Calculated properties

Formula	Space group	System	Functional	Result	measured
HfVO4F	P4/n	(001) surface	r2SCAN+rVV10	surface energy γ 0.5 J/m²	-
Mo1 Si2	Fddd	-	DFT (r2SCAN)	E_f -0.4 eV atom⁻¹	Mo1 Si2 (I4/mmm): formation enthalpy -131.9 kJ/mol, or -0.4557 eV/atom (298 K)
Ce1 N2 Sm1	R-3m	-	DFT (r2SCAN)	bulk modulus K 138 GPa	-
B3 Cr1 Mn2 O9	C2/c	-	hybrid DFT (HSE06)	E_f -2.3 eV atom⁻¹	-